DFT results

CrB-type ZrPt was studied in r²SCAN, where its cohesive energy equals 6.89 eV/atom.
dirhenium heptoxide (Re$_{2}$O$_{7}$) [P2$_{1}$2$_{1}$2$_{1}$, no. 19] was studied in r²SCAN, where its cohesive energy equals 5.53 eV/atom. In experiments on it, the cohesive energy is 5.2299 eV per atom (rhombic, 0 K).
Within r²SCAN+rVV10, RhPb [P6/mmm] is found to have a cohesive energy of 4.60 eV/atom.
Within r²SCAN, K$_{3}$Cr$_{2}$P$_{3}$S$_{12}$ [P2$_{1}$/c, no. 14] is found to have a cohesive energy of 3.65 eV/atom.
palladium thiophosphate (Pd$_{3}$P$_{2}$S$_{8}$) [P-3m1, no. 164] was studied in r²SCAN+rVV10, where its cohesive energy equals 3.84 eV/atom.
europium zinc phosphide (EuZn$_{2}$P$_{2}$) [P-3m1, no. 164] was studied in r²SCAN+rVV10, where its cohesive energy equals 3.44 eV/atom.
Within r²SCAN+rVV10, InGaO$_{3}$ II is found to have a cohesive energy of 4.88 eV/atom.
lutetium germanide (Lu$_{5}$Ge$_{3}$) [P6$_{3}$/mcm, no. 193] was studied in r²SCAN, where its cohesive energy equals 5.03 eV/atom.